## hexagonal WMnP₂ (P6₃/mmc, No. 194)
PBEsol+SOC results
density of states within about 0.2 eV of the Fermi level: 0.497 states/eV per atom
largest spin moment on one atom: 1.609 μB
largest orbital moment on one atom, in size: 0.014 μB

## rhombohedral B₇P₂AsSb₄ (R3m, No. 160)
r2SCAN results
density: 5.300 g/cm³
mean distance to the nearest neighbour: 2.099 Å
lattice constant a: 3.538 Å
lattice constant c: 60.66 Å
mean distance from the B site to its 4 nearest neighbours: 2.168 Å

## Ge₄Se₃Te, 2D sheet
HSE06 results
remark: doubtful: it includes the strain energy of another functional's geometry
formation energy: -0.10 eV per atom

## TiSn3S6Te2 (P3m1)
LDA results
density of states within about 0.4 eV of the Fermi level: 0.294 states/eV per atom

## orthorhombic Hf₂CuScN₄ (Cmcm, No. 63)
r2SCAN results
calculated smallest direct gap: 0.763 eV

## tetragonal Hf₄MgN₅ (I4/m, No. 87), +1.5% uniaxial strain along [001]
r2SCAN results
volume: 11.4 Å³ per atom

## wolframite-type scandium tantalate (P2/c, No. 13), -2.4% uniaxial strain along [010]
PET-MAD-S 1.6 (machine-learned potential) results
volume: 11.5 Å³ per atom

## CuZnS2O8 (C2/m), +0.75% biaxial strain in the (001) plane
HSE06 results
calculated band gap: 3.11 eV